With DD-r2SCAN, we obtain for the La–Si complex (La_Hf–Si_Hf) in zircon-type HfSiO4 (lowest-energy configuration for each charge state) (remark: the pair may not be bound; not checked against measurements) a trace of the relaxation volume tensor for q = -3, EF at the VBM of 29.0 Å³, a relaxation volume for q = -3, EF at the CBM of 17.3 Å³, a biaxial strain coefficient of the formation energy ((001) plane, tensile strain positive) in charge state -3, Fermi energy at the valence-band maximum of -587 meV/%, a strain sensitivity of the defect formation energy under [100] uniaxial tensile stress, signed minimum over orientations (q = -3, Fermi level at VBM) of -281 meV/% and an upper limit over orientations of the formation energy vs. tensile strain slope, uniaxial stress along [100], charge -3, Fermi energy at the valence band edge of -275 meV/%.